Computed values

compound	case	functional	remark	energy of the molecule beside the bond before it reacts (relative to the free gas and the empty glass) [eV]
amorphous SiOCN with 11% H (modelled as Si40O40N18C10H14)	reaction Si-N + H2 → Si-H + H-N of one molecule with one Si-N bond, at one 1.77 Å bond picked as typical, with the attacked Si bonded to 1 O, 2 N and 1 C, and the leaving N to 3 Si at angles of 107° and 122° to the bond	rev-vdW-DF2 on r²SCAN+rVV10 geometries	not checked against measurements; the glass is a bond-switching model	1.36